First-principles data

ordered Mg₀.₅Hg₀.₅S (R-3m), at 2 GPa; HSE; calculated smallest direct gap 3.044 eV
gallium phosphide (P4₂/mnm); HSE; calculated smallest direct gap 2.115 eV [measured: GaP (F-43m): smallest direct gap 2.78 eV (298 K, at zone centre)]